clean TiN(100) vs. a-SiO$_2$ with 4.1 OH/nm², initial uptake of (benzene)(1,3-cyclohexadiene)ruthenium after the inhibitor acetic acid (100 Pa; a full layer wherever it stays), at 10 Pa precursor
functional: transition-state theory on r²SCAN+rVV10 (no better than guessing on published processes)
remark: this method missed its lab check on sticking probabilities; first steps on ideal surfaces, not a film's selectivity; one patch of a glass that a learned potential made; the slab has a lower form; this approach missed its lab check on selectivity; uptake on SiO2 may be too low; uptake on TiN(100) is rough
decimal log of the ratio of uptake rates on TiN(100) and on SiO$_2$ at 150 °C: -23.2